{"formula": "Mo₃OS₃", "sg": "R3̄, no. 148", "xc": "DFT (r2SCAN)", "average volume per atom [A^3/atom]": 18.7}
{"formula": "KPdNb₃O₉", "sg": "Pnc2, no. 30", "xc": "DFT (r2SCAN)", "average volume per atom [A^3/atom]": 12.6}